Calculated properties

At the r2SCAN meta-GGA level, rhombohedral FeIn2SnO6 [R3, no. 146] (remark: doubtful: the run may have ended in a false, metastable or unconverged electronic or spin state) shows an average distance from the Fe site to its 6 nearest neighbors of 2.146 Å. At the r²SCAN+rVV10 level, monoclinic Co3FeSe4S4 [C2/m, no. 12] shows an average distance from the Fe site to its 6 nearest neighbors of 2.328 Å.